DFT results

formula	symmetry	system	method	remark	heat of solution from its element [eV]
MnAl6	Cmcm	dilute Ru solute	DFT (r2SCAN)	it replaces Mn; with a chemical potential of -0.93 eV for the replaced atom	-2.57
SrIn4	I4/mmm	dilute Si solute	DFT (r2SCAN)	it replaces In; with a chemical potential of -0.09 eV for the replaced atom	0.76